At the r2SCAN level, Al30 Ge1 Mn1 O48 (P1) (remark: the magnetic order is undecided) shows a largest local moment of 4.00 μB.